Calculated properties

[HSE06] trigonal ordered Ga0.75Al0.25As [P3m1, #156], carriers: electrons, level: amset-hse06, length: 16, thickness: 5, oxide: 1, gates: 2, supply: 0.7, off: -8: subthreshold swing of the n-type transistor = 67 mV per decade, drain-induced barrier lowering of the n-type transistor = 42 mV/V, mobility of electrons along the channel = 2920 cm²/(V s), rate at which polar phonons scatter the channel's electrons = 5.5 per ps